First-principles data

Within r2SCAN, dissolved Bi in VN [P-6m2] (rich limits set by the pure elements or spontaneous vacancies, ignoring other compounds) (remark: this method missed its lab check; this route is in doubt) is found to have an activation energy for V-vacancy-mediated diffusion at equilibrium under V-rich conditions, referenced to the most stable site of 6.52 eV, an activation energy for N-vacancy-mediated diffusion at equilibrium under V-rich conditions, referenced to the most stable site of 6.35 eV, an activation energy for V-vacancy-mediated diffusion at equilibrium under N-rich conditions, referenced to the most stable site of 3.81 eV and an equilibrium activation energy for diffusion by the N vacancy mechanism, relative to its most stable site (N-rich limit) of 14.48 eV.